{"formula": "B₂Al₄P₃Sb₃", "sg": "P4̄m2", "xc": "HSE06", "electron effective mass [m_e]": 0.24}
{"formula": "Cd₂NiC₁₀N₄O₈H₁₄Cl₄", "sg": "P1̄", "xc": "r²SCAN", "magnetic moment [μB/atom]": 0.05}
{"formula": "AlMoN₂", "sg": "Pmma", "xc": "SCAN", "density of states within about 0.2 eV of the Fermi level [states/eV per atom]": 0.371}
{"formula": "AuCu₂Li", "sg": "I4̄m2", "case": "(110)-plane biaxial strain: +0.8%", "xc": "r²SCAN", "volume [Å³/atom]": 13.3}
{"formula": "K₂CdSiTe₄", "sg": "I4̄2m", "xc": "r²SCAN", "volume [Å³/atom]": 33.7}
{"formula": "EuPd₂Si₂", "sg": "P4/nmm", "xc": "HSE06", "calculated band gap [eV]": 0.00}
{"formula": "TaV₃Co₄Ge₄", "sg": "Cm", "xc": "HSE06", "remark": "doubtful: it includes the strain energy of another functional's geometry", "energy relative to the Pm order [meV/atom]": 3.930}
{"formula": "SnSc₂Se₂Te₂", "sg": "C2", "case": "C2 ordering", "xc": "PBEsol", "remark": "doubtful", "electron effective mass [m_e]": 0.42}
{"formula": "Ca₂OsBiO₆", "sg": "R3̄", "case": "-3% (0001) biaxial strain, out-of-plane dimension fixed", "xc": "HSE12", "largest spin moment on one atom [μB]": 2.245}
{"formula": "BaYFeNiO₅", "sg": "P4mm", "xc": "N12-SX", "remark": "doubtful", "magnetic moment [μB/atom]": 0.33}
{"formula": "C₁₀H₈BrN₃O₂", "sg": "P2₁/m", "case": "(001)-plane biaxial strain: -1%", "xc": "vdW-DF-cx", "remark": "doubtful", "electron effective mass [m_e]": 8.55}
{"formula": "FeNiF₆", "sg": "R3̄", "case": "pressure: 2 GPa", "xc": "PBEsol", "density of states within about 0.2 eV of the Fermi level [states/eV per atom]": 0.251, "spin polarisation near the Fermi level [%]": 67.67, "largest spin moment on one atom [μB]": 3.490}
{"formula": "C₁₀H₆O₆", "sg": "C2/c", "case": "pressure: 3 GPa", "xc": "rVV10", "electron effective mass [m_e]": 2.45}
{"formula": "LaCuAl₄Ge₂", "sg": "R3̄m", "xc": "PBEsol", "elastic constant C33 [GPa]": 156.6, "elastic constant C44 [GPa]": 54.12, "Poisson's ratio (Hill average)": 0.239, "longitudinal speed of sound in a polycrystal [km/s]": 5.699, "transverse speed of sound in a polycrystal [km/s]": 3.336, "elastic Debye temperature [K]": 409.3}
{"formula": "AgCu₂Al₅", "sg": "Cm", "xc": "SOGGA", "density of states within about 0.2 eV of the Fermi level [states/eV per atom]": 0.293}
{"formula": "Ca₂MnBr₆", "sg": "R3̄", "xc": "r2SCAN+rVV10", "shear modulus (Hill average) [GPa]": 9.52, "Young's modulus (Hill average) [GPa]": 24.16, "elastic constant C11 [GPa]": 46.35, "elastic constant C12 [GPa]": 12.98, "elastic constant C13 [GPa]": 8.42, "elastic constant C33 [GPa]": 19.70}